First-principles data

NiIn4 in Ccce was studied in DFT (PBEsol) (remark: without LO-TO splitting), where its top zone-centre optical mode equals 193 cm-1.

Within rev-vdW-DF2, Fe2SSe in P4mm (remark: without LO-TO splitting) is found to have a top zone-centre optical mode of 407 cm-1.

Within MACE-MPA-0 (machine-learned potential), NiCu4 in C2/m (remark: without LO-TO splitting) is found to have a top zone-centre optical mode of 232 cm-1.

Within DFT (PBE), In5P4As in Imm2 (remark: without LO-TO splitting) is found to have a top zone-centre optical mode of 320 cm-1.